We ran DFT-r2SCAN on Zr₁₈Al₁₈C₂₉S in P31m, no. 157 (treated as non-magnetic) and found that its formation energy is -0.70 eV/atom.

We ran the study of a defect in HSE06 (with r2SCAN+rVV10's lattice and size correction) on a Ge_Se center in W₃MoSe₈ in P6̄m2, no. 187 and found that its defect's acceptor level by HSE06, above the valence-band top is 0.46 eV and its defect's deepest level by HSE06, from the nearer band edge is 0.46 eV.

We ran DFT-r2SCAN on ZrAgCd in P6₃/mmc, no. 194 and found that its energy of the cheapest swap of two unlike atoms is 0.44 eV.

When Li2Ac2Sn3 in Cmcm is calculated with r2SCAN+rVV10, the shear modulus is 35 GPa and the Young's modulus is 84 GPa.

When Sc₆S₅ in C2/m, no. 12 is calculated with DFT-r2SCAN, the elongation of the equilibrium shape is 1, the flatness of the equilibrium shape is 1, the share of the equilibrium shape on its main form of face is 67 %, the mean surface energy of the equilibrium shape is 0.70 J/m², the formation energy of a 5 nm particle is -1.804 eV per atom and the sphericity of the equilibrium shape is 0.81.

We ran r2SCAN+rVV10 on ZrZnAl2 in P4/mmm and found that its volume is 16.6 Å³/atom.

We ran DFT-HSE06 on La₂TiO₅ in Cmcm, no. 63 and found that its calculated band gap is 4.78 eV.

When In2AlP3 in Imm2 (against: InP) is calculated with DD-RSH-CAM, the calculated band gap by DD-RSH-CAM is 2.22 eV.